DFT results

Within harmonic transition-state theory on rev-vdW-DF2, the conversion of adsorbed CH2CCHCCH2 and adsorbed oxygen into adsorbed CH2CCHCCH and adsorbed OH on Mo(111) (remark: this method missed its lab check on barriers) is found to have a log10 of the forward rate constant in s⁻¹ (200 °C, per site at unit coverages) of 2.2, a log10 of the forward rate constant in s⁻¹ (300 °C, per site at unit coverages) of 4.1, a log10 of the forward rate constant in s⁻¹ (400 °C, per site at unit coverages) of 5.5 and a log10 of the backward rate constant in s⁻¹ (300 °C, per site at unit coverages) of 5.7.

Within harmonic transition-state theory on RPBE//rev-vdW-DF2, the reaction Si2* → 2 Si* on Si-terminated TaSi2(10-12) (remark: the surface itself rearranges; the saddle has no imaginary mode on a rigid slab) is found to have a log10 of the forward rate constant in s⁻¹ (200 °C) of 4.8, a log10 of the forward rate constant in s⁻¹ (300 °C) of 6.2 and a log10 of the forward rate constant in s⁻¹ (400 °C) of 7.2.

the dissociation of adsorbed CH3OH into adsorbed CH3O and H on Ru(0001) at an EtCp precoverage of 1.9 nm⁻² (surface cell area 1.59 nm²) was studied in harmonic transition-state theory on optB88-vdW//rev-vdW-DF2 (remark: the same calculation in rev-vdW-DF2 missed its lab check on clean surfaces' barriers), where its log10 of the forward rate constant in s⁻¹ (200 °C) equals 6.9, its log10 of the forward rate constant in s⁻¹ (300 °C) equals 7.8, its log10 of the forward rate constant in s⁻¹ (400 °C) equals 8.4 and its log10 of the backward rate constant in s⁻¹ (300 °C, per site at unit coverages) equals 2.7.

the elementary step CH2C* → CH2* + C* on Al3Ti(110) with Al termination was studied in harmonic transition-state theory on r2SCAN+rVV10//rev-vdW-DF2 (remark: the same calculation in rev-vdW-DF2 missed its lab check on barriers; the saddle has no imaginary mode on a rigid slab), where its log10 of the forward rate constant in s⁻¹ (200 °C) equals -2.1, its log10 of the forward rate constant in s⁻¹ (300 °C) equals 0.5, its log10 of the forward rate constant in s⁻¹ (400 °C) equals 2.4 and its log10 of the backward rate constant in s⁻¹ (300 °C, per site at unit coverages) equals 5.2.

the reaction cyclo[CH(Si)CHCHCHCH]* → (Cp)* + Si* on Si-terminated C49-TiSi2(021) (axes a < c < b) was studied in harmonic transition-state theory on RPBE//rev-vdW-DF2, where its log10 of the forward rate constant in s⁻¹ (200 °C) equals 3.7, its log10 of the forward rate constant in s⁻¹ (300 °C) equals 5.2, its log10 of the forward rate constant in s⁻¹ (400 °C) equals 6.3 and its log10 of the backward rate constant in s⁻¹ (300 °C, per site at unit coverages) equals 8.9.

Within harmonic transition-state theory on optB88-vdW//rev-vdW-DF2, the conversion of adsorbed CH3CHC(O)CHCHCHCH and adsorbed oxygen into adsorbed CH3CHC(O)CHCHCHC and adsorbed OH on Ir(111) (remark: the same calculation in rev-vdW-DF2 missed its lab check on barriers) is found to have a log10 of the forward rate constant in s⁻¹ (200 °C, per site at unit coverages) of -0.5, a log10 of the forward rate constant in s⁻¹ (300 °C, per site at unit coverages) of 2.0, a log10 of the forward rate constant in s⁻¹ (400 °C, per site at unit coverages) of 3.8 and a log10 of the backward rate constant in s⁻¹ (300 °C, per site at unit coverages) of 3.9.

BN* + * → B* + N* on Rh(211), with * a surface site was studied in harmonic transition-state theory on rev-vdW-DF2 (remark: this method missed its lab check on barriers), where its log10 of the forward rate constant in s⁻¹ (200 °C) equals 0.1, its log10 of the forward rate constant in s⁻¹ (300 °C) equals 2.3, its log10 of the forward rate constant in s⁻¹ (400 °C) equals 3.9 and its log10 of the backward rate constant in s⁻¹ (300 °C, per site at unit coverages) equals 2.6.

the reaction cyclo[CH(SiH)CHCHCHCH]* → cyclo[CH(Si)CHCHCHCH]* + H* on Si-terminated hexagonal MoSi2(10-11) was studied in harmonic transition-state theory on rev-vdW-DF2 (remark: this method missed its lab check on barriers), where its log10 of the forward rate constant in s⁻¹ (200 °C) equals 11.7, its log10 of the forward rate constant in s⁻¹ (300 °C) equals 11.9, its log10 of the forward rate constant in s⁻¹ (400 °C) equals 12.1 and its log10 of the backward rate constant in s⁻¹ (300 °C, per site at unit coverages) equals 7.4.

Within harmonic transition-state theory on rev-vdW-DF2, the reaction Mo((CH3)3CN)(NH3)* → Mo((CH3)3CN)(NH2)* + H* on Mo/N-terminated β-Mo2N(001) (remark: this method missed its lab check on barriers; the program warned about an electronic state) is found to have a log10 of the forward rate constant in s⁻¹ (200 °C) of 11.4, a log10 of the forward rate constant in s⁻¹ (300 °C) of 11.6, a log10 of the forward rate constant in s⁻¹ (400 °C) of 11.7 and a log10 of the backward rate constant in s⁻¹ (300 °C, per site at unit coverages) of -2.1.

the surface reaction between Zn(C2H5)2F* and WF5* giving W(C2H5)F5* and Zn(C2H5)F* on tungsten (110) was studied in harmonic transition-state theory on RPBE//rev-vdW-DF2 (remark: an adsorbate has partly split; a reactant or product has no intact minimum; further bonds break past the saddle), where its log10 of the forward rate constant in s⁻¹ (200 °C, per site at unit coverages) equals -1.2, its log10 of the forward rate constant in s⁻¹ (300 °C, per site at unit coverages) equals 1.2 and its log10 of the forward rate constant in s⁻¹ (400 °C, per site at unit coverages) equals 2.9.

Within harmonic transition-state theory on optB88-vdW//rev-vdW-DF2, the reaction CH3CH2CH2CH2* → CH3CH2CH2CH* + H* on Ni/Si-terminated NiSi(111) (remark: the same calculation in rev-vdW-DF2 missed its lab check on barriers; the barrier may be too low, as DFT didn't follow the whole path) is found to have a log10 of the forward rate constant in s⁻¹ (200 °C) of -1.4, a log10 of the forward rate constant in s⁻¹ (300 °C) of 1.1, a log10 of the forward rate constant in s⁻¹ (400 °C) of 2.9 and a log10 of the backward rate constant in s⁻¹ (300 °C, per site at unit coverages) of 1.9.

the reaction Ti(N(CH3)2)3(Cp)* → Ti(CH3NCH2)(N(CH3)2)2(Cp)* + H* on Si-terminated TiSi(210) (axes b < c < a) was studied in harmonic transition-state theory on RPBE//rev-vdW-DF2 (remark: the reactant is unbound in this method, so this means little), where its log10 of the forward rate constant in s⁻¹ (200 °C) equals 0.1, its log10 of the forward rate constant in s⁻¹ (300 °C) equals 2.2 and its log10 of the forward rate constant in s⁻¹ (400 °C) equals 3.7.